DFT results

O on Se's site in alpha-GeSe in Pnma was studied in DD-RSH-CAM (remark: a charge may not be stable; a further charge may be stable), where its highest stable charge equals 0.00 e and its lowest stable charge equals -2 e.